DFT results

r2SCAN gives tellurium substituting for bromine (site 2 of 2) in Br<sub>4</sub>F<sub>2</sub>Rb<sub>2</sub>Ta (#12) (site fraction 1/16) an electronic density of states near the Fermi level (within about 0.4 eV) of 0.256 states/eV per atom.

HSE06 gives bromine substituting for selenium (site 4 of 4) in Cd<sub>2</sub>MgSSe<sub>2</sub> (#8) (site fraction 1/12) a calculated max. energy gap near E<sub>F</sub> of 1.987 eV and a calculated HOMO-LUMO gap of 0.000 eV.

LDA predicts that a (11-20) slab of ordered Ba<sub>0.75</sub>Ca<sub>0.25</sub> (#187) (t<sub>film</sub> = 6.3 Å) (remark: doubtful: a label or description may not fit the structure that was computed) has an electronic density of states near the Fermi level (within about 0.2 eV) of 1.809 states/eV per atom.

PBEsol predicts that Ru₂Co₄PtGeSi₄ (#107) has a cell volume per atom of 11.7 A^3/atom.

r2SCAN predicts that Hf2Zr2PtAu3 (I4mm) has an electronic density of states near the Fermi level (within about 0.4 eV) of 0.535 states/eV per atom, a Voigt–Reuss–Hill shear modulus of 64.46 GPa, a polycrystalline Young's modulus (Hill) of 168.9 GPa, a mixing enthalpy with respect to P4mm HfZrAu<sub>2</sub> and P4mm HfZrPt<sub>2</sub> of -1.377 meV/atom, a ν<sub>H</sub> of 0.310 and a polycrystalline longitudinal sound velocity of 4.057 km s⁻¹.

HSE06 gives a thin (100)-oriented layer of Ga<sub>3</sub>Ta<sub>5</sub> (thickness of about 10 Å, with substitution of the outermost Ga by Al) a workfunction of 4.27 eV.

r2SCAN gives a (001) slab of RhSnTe (#14) (t<sub>film</sub> = 12.0 Å) a mean nearest-neighbour distance of 2.587 Å, a vertical distance between the film's topmost and bottommost nuclei of 10.47 Å and a shortest interatomic distance of 2.537 Å.

LDA gives a neutral selenium vacancy defect in AuCdKSe<sub>2</sub> (#2) (30-atom supercell, elemental reference states) (remark: doubtful: it includes the strain energy of another functional's geometry) an E<sub>form</sub> of 2.05 eV.

HSE06 predicts that gallium substituting for aluminum (site 3 of 3) in Al<sub>6</sub>N<sub>8</sub>SnZn (#111) (site fraction 1/12) has a calculated max. energy gap near E<sub>F</sub> of 3.139 eV and a calculated HOMO-LUMO gap of 3.139 eV.

r2SCAN gives neutral interstitial carbon in HfN<sub>6</sub>Ti<sub>3</sub>Zr<sub>2</sub> (#10) (supercell of 24 atoms) an electronic density of states near the Fermi level (within about 0.4 eV) of 0.352 states/eV per atom.

In the lab, undoped In2O3 (cubic, Ia-3) shows a band gap of 2.8 eV. HSE06 gives yttrium substituting for indium (site 2 of 2) in c-indium oxide (site fraction 1/16) a calculated max. energy gap near E<sub>F</sub> of 2.746 eV and a calculated HOMO-LUMO gap of 2.746 eV.

MS1 predicts that NbRb<sub>3</sub>S<sub>2</sub>Te<sub>2</sub> (#42) has an E<sub>form</sub> of -1.10 eV/atom.